{"formula": "bixbyite In2O3", "sg": "Ia-3", "case": "interstitial N, charge +3, C2 symmetry, atom: the defect's N, with 2 O as neighbours", "xc": "DFT (r2SCAN)", "bond angle O-N-O [degrees]": 112}
{"formula": "gaseous InCl2(OSiMe3)", "case": "name: dichloro(trimethylsiloxo)indium", "xc": "ωB97X-D3(BJ)", "Hirshfeld charge on the In atom [e]": 0.73, "Hirshfeld charge on each Cl atom [e]": -0.23, "Hirshfeld charge on the trimethylsiloxo ligand [e]": -0.27}